DFT results

formula & space group & case & theory & result \\
\hline
As7B6In & R3, no. 146 & - & GFN1-xTB (tight binding) & hole eff. mass (directional harmonic avg.) 0.215 m_0; VRH shear modulus G 88.97 GPa; polycrystalline Young's modulus (Hill) 217.3 GPa; C11 254.1 GPa; C12 62.54 GPa \\
MgPbP2 & I-42d & +2.4% uniaxial strain along [001] & LDA & hole eff. mass (directional harmonic avg.) 0.114 m_0; optical transition energy (median) 2.394 eV \\
pyrochlore-type In2O7Si2 & - & 10 GPa & r2SCAN & hole eff. mass (directional harmonic avg.) 1.579 m_0 \\
O4Pb2Si & Pnma, no. 62 & - & PBEsol & hole eff. mass (directional harmonic avg.) 1.396 m_0 \\